Compound, Symmetry, System, Functional, Remark, Shortest distance from Cu to its first shell of neighbours [Å], Longest distance from Cu to its first shell of neighbours [Å]
monoclinic Sn4Cu3Au, C2/m, -, PBEsol, -, 2.492, 2.767
monoclinic ordered Hf0.5Zr1.5Cu, P2/m, -, PBE, -, 2.838, 3.223
Cu2WS2Se2, P2, -, rev-vdW-DF2, -, 2.296, 2.747
monoclinic AlCo2CuO4, C2/m, at p = 6 GPa, PBE, doubtful, 1.899, 1.899
2H-CuInO2, P63/mmc, -3% biaxial strain in the (0001) plane, PBEsol, doubtful, 1.842, 1.842
monoclinic Sn2CuAg2Ni3, Pm, -, PBEsol, -, 2.573, 2.791
eta2-CuAl, -, -, PBEsol, -, 2.382, 2.766